Calculated properties

formula & system & functional & remark & oxygen 1s ionisation energy referred to the adsorbate-free surface's vacuum level after calibration against a single measured line [eV] & oxygen 1s core-electron binding energy shift (ΔCEBE) from the same level in the substrate [eV] \\
\hline
α-cristobalite SiO2(101) with 4.9 single silanols per nm² & O atom (in C13H17HfO4; bonded to C and Hf; accepting an H bond from O) of the adsorbed product of the step O-Hf(MeCp)2(OMe)* + O3 → O-Hf(MeCp)(OMe)(MeCpO3)* (earlier: Hf(MeCp)2Me(OMe) binds at O-H and loses Me as CH4), coverage 0.61 per nm² & HSE06 ΔSCF on r2SCAN+rVV10 geometries & its lab check passed, but had no case like this; the product may have lower forms & 537.41 & -0.54 \\